Simulation summary

Formula, Symmetry, Case, Theory, Net magnetic moment [μB per atom]
cerium bromide (Ce₂Br₅), "P2₁/m, #11", "(001) surface, 13.4 Å thick", MS1, 0.43